Formula; Space group; Functional; Result
Cu4O(AsO4)2; Pnma; r²SCAN; net magnetization 0.00 μB per atom
VRh; P4/mmm, no. 123; r²SCAN; "spectral reflectance R(λ) at 450 nm 65 %; spectral reflectance R(λ) at 550 nm 68 %; spectral reflectance R(λ) at 633 nm 66 %; spectral reflectance R(λ) at 650 nm 65 %"
Sr10Bi4O3; I4/mmm; r2SCAN+rVV10; "plasma frequency 2.21 eV; Fermi-surface rms average of vF 3.86 ×10⁵ m/s; resistivity–mean free path product (ρλ) 40.7 ×10⁻¹⁶ Ω m²; min. plasma freq. 0.94 eV; plasma frequency along the direction where it is highest 2.63 eV; ρ × λ (best axis) 29.1 ×10⁻¹⁶ Ω m²"
BaPbIn2Br6; R3, no. 146; r2SCAN+rVV10; "m*_DOS (electrons) 1.1 m_0; effective density of states in the conduction band at 300 K 2.9e+19 cm⁻³; energy separation to the next conduction band 0.93 eV; hole effective mass 1.9 m_0; hole DOS effective mass 2.1 m_0; Nv at 300 K 7.6e+19 cm⁻³"